| compound | space group | case | method | remark | result |
|---|---|---|---|---|---|
| an O vacancy near the interface of Al2O3 on As-terminated GaAs(001) | - | 1.8 Å into the amorphous Al2O3 from interface 1, the upper As-terminated (001) face of GaAs against Al2O3, at a site bonded to 3 Al | HISS | one site in one model; shallow levels aren't counted | stable charge across the gap of GaAs 0.00 e |
| ZrN (zirconium nitride) | Fm-3m, no. 225 | relaxed (110)[1-10] shear, constant hydrostatic P = 8 GPa, stress and strain measured from the pressurized state | DFT (r2SCAN) | past the first instability in r2SCAN | distance between the Zr-N neighbours that the load stretches most (at 14% shear strain) 2.470 Å; distance between the Zr-N neighbours that the load stretches most (at 17.5% shear strain) 2.532 Å; distance between the Zr-N neighbours that the load stretches most (at 21% shear strain) 2.596 Å; distance between the Zr-N neighbours that the load stretches most (at 24.5% shear strain) 2.661 Å |
| diffusion of the pair of substitutional Si and a vacancy on Al sites in bulk CsCl-type RhAl | - | - | RPBE | not checked against measurements | migration barrier 2.07 eV |
| the reaction Ir(C2H4)2(Cp)* → Ir(C2H4)(Cp)* + C2H4* on Ir(211) precovered with 7.7 CO per nm² | - | 1.82 nm² cell | harmonic transition-state theory on r2SCAN+rVV10//rev-vdW-DF2 | the same calculation in rev-vdW-DF2 missed its lab check on clean surfaces' barriers; may be too fast, as any rise to the separated fragments isn't counted | log10 of the forward rate constant in s⁻¹ (200 °C) 11.8; log10 of the forward rate constant in s⁻¹ (300 °C) 12.0; log10 of the forward rate constant in s⁻¹ (400 °C) 12.2 |
| zinc-blende GaP | F-43m | Ta on Ga's site, net spin 2 μB at charge 0 and 1 μB at charge -1 | r2SCAN + one-dimensional multiphonon theory with HSE06 coupling | the spin is unsure; such values missed their lab check badly, and real capture can be far faster | direct multiphonon capture cross-section at 300 K (electron capture at charge 0) 1.4e-15 cm² |
| reaction Zr(CH3O)(MeCp)2(CH3)* → Zr(CH3O)(MeCp)(CH3)* + (MeCp)* on Al-terminated D023-ZrAl3(110) | - | - | harmonic transition-state theory on rev-vdW-DF2 | this method missed its lab check on barriers; the saddle is mainly another motion than the bond's breaking | log10 of the forward rate constant in s⁻¹ (200 °C) 4.4; log10 of the forward rate constant in s⁻¹ (300 °C) 6.0; log10 of the forward rate constant in s⁻¹ (400 °C) 7.1; log10 of the backward rate constant in s⁻¹ (300 °C, per site at unit coverages) -1.8; log10 of the reaction probability per collision from the gas (300 °C) -3.2 |
| α-cristobalite SiO2(101) with 4.9 single silanols per nm² | - | band of the bend of OH bonded to Si (mixed with the Si-O stretch of OH bonded to Si; one mode per cell) at the reacting site after the step O-MoCl4* + N2H4 → O-MoCl3(NHNH2)* + HCl (earlier: MoCl5 binds at O-H and loses Cl as HCl), 1.6 nm² cell | r2SCAN+rVV10 | not checked against measurements; the product may have lower forms | infrared intensity (per cell, field normal to the surface) 26 km/mol |
| bare Mo(110) | - | band of the C-H stretch of CH2 bonded to two Mo and N (the higher in wavenumber of 2 such; one mode per cell) at the reacting site after the step NMe2* → MeN=CH2* + H* (earlier: NMe2 is adsorbed alone), 1.1 nm² cell | rev-vdW-DF2 | not checked against measurements; the product may have lower forms | infrared intensity (per cell, field normal to the surface) 0.4 km/mol |
| regular Si-Si bond with added H and OH near the interface of Si4O5N2 on Si(001) | - | 0.1 Å from interface 2 on the amorphous Si4O5N2 side | hybrid DFT (HSE06) | one site in one model; shallow levels aren't counted; a lower structure may be missing; its depth differs with its charge | stable charge across the gap of Si 0.00 e |
| clean, 2×1-reconstructed (001) face of silicon | - | band of the scissor of GeH2 bonded to C and Si (mixed with the rock of CH3 bonded to Ge; one mode per cell) at the reacting site after the step GeH3CH3(g) → GeH2CH3* + H* (at the two atoms of one dimer (bare Si and bare Si)), simulation cell of 2.4 nm² | DFT-PBEsol | not checked against measurements; the product may have lower forms | infrared intensity (per cell, field normal to the surface) 0.5 km/mol |
| monoclinic hafnium oxide | - | Ti_Hf-N_i complex, charge +2, spin 1/2, about C1 symmetry, nucleus: Hf with 7 O at 2.03 to 2.29 Å and 1 N at 2.93 Å, 2.93 Å from the atom with the most spin | hybrid DFT (HSE06) | the isotropic part lacks core polarization | principal ¹⁷⁷Hf hyperfine value (smallest in size) 17.7 MHz; principal ¹⁷⁷Hf hyperfine value (middle in size) 17.8 MHz; principal ¹⁷⁷Hf hyperfine value (largest in size) 22.0 MHz |
| gas-phase reaction of PtF6 with (CH3)3CNH2 to form Pt((CH3)3CNH)F5 by proton transfer and HF elimination | - | - | ωB97M-V//ωB97X-D3(BJ) | this method missed its lab check on transition metals' reaction enthalpies; a species has a lower, rearranged form; strong spin-orbit coupling is left out; a species is a high-lying triplet, not what would really form | reaction enthalpy at 298 K -269.2 kJ/mol; Gibbs energy of reaction at 100 °C and 1 bar -267.9 kJ/mol; Gibbs energy of reaction at 200 °C and 1 bar -267.0 kJ/mol; Gibbs energy of reaction at 300 °C and 1 bar -266.3 kJ/mol; Gibbs energy of reaction at 400 °C and 1 bar -265.7 kJ/mol |
| diffusion of the pair of substitutional S and a vacancy on Al sites along the coincidence interface of Al3Sc(111) with N-terminated WC-type TaN(0001) | - | near-coincidence 1:4 cell, rotated through 0°, TaN layer under -1.6% and -1.6% in-plane strain | RPBE | the same calculation in r2SCAN missed its lab check; an idealized interface | segregation energy from the same defect in bulk Al3Sc (negative if bound) -1.14 eV |
| a single Si adatom on Al(110) | - | - | transition-state theory on r2SCAN+rVV10 | this method missed its lab check on barriers | rate per path of hopping in the easiest direction (25 °C) 0.073 s⁻¹; rate per path of hopping in the easiest direction (100 °C) 43 s⁻¹; rate per path of hopping in the easiest direction (250 °C) 60000 s⁻¹; rate per path of hopping in the easiest direction (400 °C) 3.4e+06 s⁻¹ |
| wurtzite aluminum nitride | P6_3mc, no. 186 | Mo_Al center, charge +1, spin 1, about C3v symmetry, nucleus: Al with 4 N at 1.89 to 1.91 Å, 3.22 Å from the atom with the most spin, mean of 3 alike | PBEsol on HSE06 geometries | - | quadrupole coupling eQVzz/h of ²⁷Al 2.02 MHz; net spin on the atom (in its Voronoi cell) 0.013 electrons |
| HfZrO4 (HZO) | Pc, no. 7 | W_Hf-Y_Zr complex, polar orthorhombic phase, Hf and Zr in alternate (001) planes, charge -1, spin 1, about C1 symmetry, nucleus: Y with 8 O at 2.18 to 3.06 Å, part of the defect, 3.74 Å from the atom with the most spin | hybrid DFT (HSE06) | hardly checked against measurements for such a metal; the isotropic part lacks core polarization | isotropic ⁸⁹Y hyperfine coupling a -0.20 MHz; axial ⁸⁹Y hyperfine coupling b (A∥ = a + 2b) -0.10 MHz |
| ligand-exchange pathway from YCl3 + SiH(CH3)3 to YHCl2 + SiCl(CH3)3 in the gas phase | - | - | collision-limit rate theory on PW6B95-D3(BJ)//ωB97X-D3(BJ) | not checked against measurements; no saddle was found, and the real rate may be far lower | log10 of an upper bound on the rate constant in cm³ molecule⁻¹ s⁻¹ (100 °C, high-pressure limit) -25.6; log10 of an upper bound on the rate constant in cm³ molecule⁻¹ s⁻¹ (200 °C, high-pressure limit) -22.0; log10 of an upper bound on the rate constant in cm³ molecule⁻¹ s⁻¹ (300 °C, high-pressure limit) -19.6; log10 of an upper bound on the rate constant in cm³ molecule⁻¹ s⁻¹ (400 °C, high-pressure limit) -17.9 |
| Hf0.5Zr0.5O2 (polar orthorhombic, No. 29) doped with Sc and W on 12.5% and 6.25% of the cation sites respectively | - | zero stress, one Hf13Zr13Sc4W2O64 special quasirandom structure (SQS) | r2SCAN+rVV10 | - | mean Bader charge of Sc 2.14 e; mean Bader charge of Hf 2.73 e; mean Bader charge of Zr 2.69 e; mean Bader charge of W 3.13 e; mean Bader charge of O -1.33 e |
| Ta2Si (ditantalum silicide) | I4/mcm, no. 140 | unsupported 1.16-nm-thick nanosheet with (110) faces, made, 11-atomic-layer slab, both surfaces Ta-terminated, unrelaxed spacing of 0.75 Å to the subsurface Si layer, T = 300 K, transport along [001] | PBEsol + non-self-consistent spin-orbit coupling on rescaled r2SCAN geometries | not checked against measurements | ballistic conductance per width 8.74 G₀/nm; ballistic conductance per cross-sectional area 0.584 ×10¹⁵ S/m²; ratio to the bulk's ballistic conductance per area 1.80; ratio to the bulk's conductivity (at the same constant relaxation time) 1.35 |
| amorphous Ga-Zn oxide (Ga:Zn = 2:1) | - | Ga atom (neighbours O at 1.81, 1.83, 1.86 and 1.87 Å; nearest metal Zn at 3.13 Å; 6.2 Å from the defect) at an O vacancy holding one H (charge 0; as H on metal; the missing O was bonded to 2 Ga and 1 Zn; nearest metals Ga at 1.8 Å, Ga at 1.8 Å, Zn at 2.2 Å, Ga at 3.0 Å and Zn at 3.1 Å) | HSE06 on r2SCAN geometries | a learned potential made the glass; this form is never the stable one in HSE06 | net s spin on the atom (in its PAW sphere) 0.002 electrons; net p spin on the atom (in its PAW sphere) 0.002 electrons; net d spin on the atom (in its PAW sphere) 0.000 electrons |
| one F atom replacing one O atom in a-InGaZnO4 at a reduced density of 4.75 g/cm³ | - | nearest neighbors of the original O atom: Ga (1.88 Å), Zn (2.01 Å), In (2.26 Å), In (2.45 Å) | HISS | a learned potential made the glass; not checked against measurements; one site in one model; includes a lasting rearrangement of the glass | Fermi level, counted upwards from the conduction band minimum, at which the ion takes two electrons and parts into a neutral O vacancy and a distant ion (charge +1) 0.39 eV |
| amorphous In-Ga-Zn oxide (In:Ga:Zn = 2:2:1) | - | O atom (bonded to 3 In and 1 Ga; 3.31 Å from the defect) at interstitial H (charge -1; as a hydroxyl; nearest metals In at 2.6 Å, Ga at 2.7 Å, In at 2.8 Å, Ga at 2.8 Å and In at 2.8 Å) | DFT (r2SCAN) | such values missed their lab check; a learned potential made the glass; metals trap two of the electrons, and in HSE06 such forms are almost never as stable as charge +1; includes a lasting rearrangement of the glass | quadrupole coupling C_Q of ¹⁷O 2.43 MHz; field-gradient asymmetry η 0.89 |
| OH-terminated m-ZrO2(-111) (4.5 bridging OH nm⁻²) | - | Al atom (bonded to 2 C and Cl, and to 2 O of the surface) of intact adsorbed AlMe2Cl, adsorbed at a surface density of 0.75 × 10¹⁴ per cm² | r2SCAN ΔSCF on r2SCAN+rVV10 geometries | its lab check passed, but had no case like this; partly dissociated, with a bond stretched by over 18%; its calibration, in a metal, may not carry over; a bond of the surface opens | core-level Al 2p3/2 binding energy (from the vacuum level of the adsorbate-free surface, calibrated to one measured line) 77.74 eV |
| zinc-blende SiGe | F-43m | Zn on Si's site, an ordered alloy, charge 0, spin 1, about C3v symmetry, nucleus: Zn with 4 Ge at 2.37 to 2.46 Å, part of the defect, 2.46 Å from the atom with the most spin | PBEsol on HSE06 geometries | probably depends on the cell's size; rough, as it's sensitive to the k-mesh; the isotropic part lacks core polarization | isotropic ⁶⁷Zn hyperfine coupling a -1.92 MHz; axial ⁶⁷Zn hyperfine coupling b (A∥ = a + 2b) -2.25 MHz |